DFT results

Task: estimate the DFT-r2SCAN result for an O atom (bonded to 4 Zn; 3.62 Å from the defect) at interstitial H (charge -1; as a hydroxyl; nearest metals Zn at 2.4 Å, Zn at 2.4 Å, Zn at 2.7 Å, Zn at 2.7 Å and Zn at 3.0 Å) in a-In-Zn-O (cation ratio In:Zn = 1:5) (remark: not checked against measurements; a learned potential made the glass; it may ionize in a larger cell; metals trap two of the electrons, and in HSE06 such forms are almost never as stable as charge +1; includes a lasting rearrangement of the glass; without the cell's charged background, about 0.2 eV higher per unit of positive charge; with the core hole its sign may differ).
Answer: ΔE_B(O 1s, initial state) with respect to the pristine-film O average 0.49 eV and O 1s binding energy shift in the initial-state approximation, relative to the same atom without the defect 0.04 eV

Task: estimate the DFT-r2SCAN result for an O atom (bonded to 4 In; 3.31 Å from the defect) at interstitial H (charge +1; as a hydroxyl; nearest metals In at 2.6 Å, In at 2.6 Å, In at 2.8 Å, Zn at 2.9 Å and Zn at 3.1 Å) in amorphous In-Zn oxide (In:Zn = 1:1) (remark: not checked against measurements; a learned potential made the glass; without the cell's charged background, about 0.2 eV higher per unit of positive charge; with the core hole its sign may differ).
Answer: ΔE_B(O 1s, initial state) with respect to the pristine-film O average 0.12 eV and O 1s binding energy shift in the initial-state approximation, relative to the same atom without the defect 0.29 eV

Q: What does DFT-r2SCAN give for an O atom (bonded to 2 In and 2 Ga; 3.62 Å from the defect) at interstitial H (charge -1; as a hydroxyl; nearest metals In at 2.4 Å, Ga at 2.4 Å, In at 2.6 Å, In at 2.6 Å and In at 3.1 Å) in a-In-Ga-O (cation ratio In:Ga = 2:1) (remark: not checked against measurements; a learned potential made the glass; metals trap two of the electrons, and in HSE06 such forms are almost never as stable as charge +1; includes a lasting rearrangement of the glass; without the cell's charged background, about 0.2 eV higher per unit of positive charge; with the core hole its sign may differ)?
A: The ΔE_B(O 1s, initial state) with respect to the pristine-film O average is 0.09 eV and the O 1s binding energy shift in the initial-state approximation, relative to the same atom without the defect is -0.07 eV.

Q: What does DFT-r2SCAN give for an O atom (bonded to 2 Ga and 1 Zn; 2.75 Å from the defect) at interstitial H (charge -1; as a hydroxyl; nearest metals Zn at 2.3 Å, Zn at 2.4 Å, Ga at 2.6 Å, Zn at 2.6 Å and In at 3.0 Å) in amorphous multicomponent oxide with In, Ga and Zn cations in a mole ratio of 1:3:6 (remark: not checked against measurements; a learned potential made the glass; metals trap two of the electrons, and in HSE06 such forms are almost never as stable as charge +1; includes a lasting rearrangement of the glass; without the cell's charged background, about 0.2 eV higher per unit of positive charge; with the core hole its sign may differ)?
A: The ΔE_B(O 1s, initial state) with respect to the pristine-film O average is -0.10 eV and the O 1s binding energy shift in the initial-state approximation, relative to the same atom without the defect is -0.02 eV.

Task: estimate the DFT-r2SCAN result for an O atom (bonded to 2 In and 2 Zn; to 2 In and 1 Zn without the defect; 3.54 Å from the defect) at interstitial H (charge +1; as a hydroxyl; nearest metals Zn at 2.4 Å, In at 2.6 Å, In at 2.8 Å, In at 2.8 Å and In at 3.4 Å) in a-In-Zn-O (cation ratio In:Zn = 2:1) (remark: not checked against measurements; a learned potential made the glass; includes a lasting rearrangement of the glass; without the cell's charged background, about 0.2 eV higher per unit of positive charge; with the core hole its sign may differ).
Answer: ΔE_B(O 1s, initial state) with respect to the pristine-film O average -0.24 eV and O 1s binding energy shift in the initial-state approximation, relative to the same atom without the defect 0.45 eV

Q: What does DFT-r2SCAN give for an O atom (bonded to 1 In and 2 Ga; 3.63 Å from the defect) at an O vacancy holding one H (charge -1; as H on metal; the missing O was bonded to 1 In, 1 Ga and 1 Zn; nearest metals Zn at 1.7 Å, Ga at 1.9 Å, In at 2.6 Å, Ga at 3.0 Å and Ga at 3.4 Å) in amorphous multicomponent oxide with In, Ga and Zn cations in a mole ratio of 1:2:1 (remark: not checked against measurements; a learned potential made the glass; it may ionize in a larger cell; metals trap two of the electrons, and in HSE06 such forms are almost never as stable as charge +1; without the cell's charged background, about 0.2 eV higher per unit of positive charge; with the core hole its sign may differ)?
A: The ΔE_B(O 1s, initial state) with respect to the pristine-film O average is -0.16 eV and the O 1s binding energy shift in the initial-state approximation, relative to the same atom without the defect is 0.01 eV.

Task: estimate the DFT-r2SCAN result for an O atom (neighbours Ga at 1.78 Å (which has 4 O), In at 2.14 Å (4 O), In at 2.16 Å (6 O); 2.72 Å from the defect) at an O vacancy holding one H (charge -1; as H on metal; the missing O was bonded to 3 Ga; nearest metals Ga at 1.6 Å, In at 2.2 Å, Ga at 2.3 Å, Ga at 2.9 Å and Ga at 3.4 Å) in a-In-Ga-O (cation ratio In:Ga = 1:2) (remark: not checked against measurements; a learned potential made the glass; metals trap two of the electrons, and in HSE06 such forms are almost never as stable as charge +1; without the cell's charged background, about 0.2 eV higher per unit of positive charge; with the core hole its sign may differ).
Answer: ΔE_B(O 1s, initial state) with respect to the pristine-film O average -0.75 eV and O 1s binding energy shift in the initial-state approximation, relative to the same atom without the defect -0.71 eV

Task: estimate the DFT-r2SCAN result for an O atom (neighbours Ga at 1.82 Å (which has 4 O), In at 2.06 Å (6 O), In at 2.20 Å (4 O); 2.41 Å from the defect) at an O vacancy with one H 2.6 Å away (charge -1; as H on metal; the missing O was bonded to 3 In; the metals nearest to the vacant site are In at 1.5 Å, In at 2.0 Å, In at 2.3 Å, Ga at 3.1 Å and Zn at 3.2 Å) in amorphous multicomponent oxide with In, Ga and Zn cations in a mole ratio of 2:3:1 (remark: not checked against measurements; a learned potential made the glass; metals trap two of the electrons, and in HSE06 such forms are almost never as stable as charge +1; without the cell's charged background, about 0.2 eV higher per unit of positive charge; with the core hole its sign may differ).
Answer: ΔE_B(O 1s, initial state) with respect to the pristine-film O average -0.66 eV and O 1s binding energy shift in the initial-state approximation, relative to the same atom without the defect -0.67 eV

Task: estimate the DFT-r2SCAN result for an O atom (bonded to 1 In, 2 Ga and 1 Zn; 2.37 Å from the defect) at an O vacancy (charge +2; the missing O was bonded to 1 In, 2 Ga and 1 Zn; nearest metals Ga at 1.9 Å, Zn at 2.2 Å, In at 2.3 Å, Ga at 2.4 Å and Ga at 3.5 Å) in amorphous In-Ga-Zn oxide (In:Ga:Zn = 1:4:1) (remark: not checked against measurements; a learned potential made the glass; includes a lasting rearrangement of the glass; without the cell's charged background, about 0.2 eV higher per unit of positive charge; with the core hole its sign may differ).
Answer: ΔE_B(O 1s, initial state) with respect to the pristine-film O average 0.75 eV and O 1s binding energy shift in the initial-state approximation, relative to the same atom without the defect 0.28 eV

Q: What does DFT-r2SCAN give for an O atom (bonded to 1 In, 1 Ga and 1 Zn; 3.55 Å from the defect) at interstitial H (charge +1; as a hydroxyl; nearest metals Ga at 2.5 Å, Ga at 2.5 Å, In at 2.8 Å, In at 2.8 Å and Ga at 3.2 Å) in non-crystalline InGaZnO4 (remark: not checked against measurements; a learned potential made the glass; includes a lasting rearrangement of the glass; without the cell's charged background, about 0.2 eV higher per unit of positive charge; with the core hole its sign may differ)?
A: The ΔE_B(O 1s, initial state) with respect to the pristine-film O average is -0.51 eV and the O 1s binding energy shift in the initial-state approximation, relative to the same atom without the defect is -0.30 eV.

Task: estimate the DFT-r2SCAN result for an O atom (bonded to 3 In; 3.16 Å from the defect) at an O vacancy (charge +2; the missing O was bonded to 3 In; nearest metals In at 2.3 Å, In at 2.5 Å, In at 3.0 Å, In at 3.6 Å and In at 3.7 Å) in a-In-Zn-O (cation ratio In:Zn = 5:1) (remark: not checked against measurements; a learned potential made the glass; includes a lasting rearrangement of the glass; without the cell's charged background, about 0.2 eV higher per unit of positive charge; with the core hole its sign may differ).
Answer: ΔE_B(O 1s, initial state) with respect to the pristine-film O average -0.60 eV and O 1s binding energy shift in the initial-state approximation, relative to the same atom without the defect 0.15 eV

Task: estimate the DFT-r2SCAN result for an O atom (bonded to 2 Ga and 1 Zn; 3.01 Å from the defect) at an O vacancy (charge +2; the missing O was bonded to 2 Ga and 1 Zn; nearest metals Zn at 1.9 Å, Ga at 2.5 Å, Ga at 2.8 Å, Ga at 2.8 Å and Ga at 3.2 Å) in amorphous Ga-Zn oxide (Ga:Zn = 2:1) (remark: not checked against measurements; a learned potential made the glass; without the cell's charged background, about 0.2 eV higher per unit of positive charge; with the core hole its sign may differ).
Answer: ΔE_B(O 1s, initial state) with respect to the pristine-film O average 0.42 eV and O 1s binding energy shift in the initial-state approximation, relative to the same atom without the defect 0.31 eV